Simulation summary

We ran r2SCAN on NaSr₃Pb₃Cl₁₃ (R3, no. 146) and found that its formation energy is -2.1 eV/atom.
When Zr₂W₃Re(111) (Pmma, no. 51) is calculated with r2SCAN, the work function is 3.9 eV.